DFT results

Within DFT-r2SCAN, MnPt3 on O-terminated diamond(001) is found to have an interfacial energy of 0.78 J/m2.

Within DFT-r2SCAN, a Re contact on ZnSe(110) is found to have an interfacial energy of 1.88 J/m2.

Within DFT-r2SCAN, an Ir2P contact on 6H-SiC(000-1) is found to have an interfacial energy of 1.17 J/m2.

Y3Si5 on In2AsP(001) was studied in DFT-r2SCAN, where its interfacial energy equals 0.01 J/m2.

Within DFT-r2SCAN, a TaB contact on GaAs(001) is found to have an interfacial energy of 2.01 J/m2.

an ErPt2 contact on CdSe(0001) was studied in DFT-r2SCAN, where its interfacial energy equals 0.18 J/m2.

Within DFT-r2SCAN, a RuO2 contact on SiGe(001) is found to have an interfacial energy of -3.57 J/m2.

a Zr2Ni contact on AlGaSb2(001) was studied in DFT-r2SCAN, where its interfacial energy equals -0.01 J/m2.